Simulation summary

HfBr$_{4}$/Mo(110), clean surface, adsorbed without dissociation, 0.89/nm²
functional: vdW-DF2
remark: partly dissociated, with a bond stretched by over 18%
shortest Hf-Mo bond length between adsorbate and surface: 2.83 Å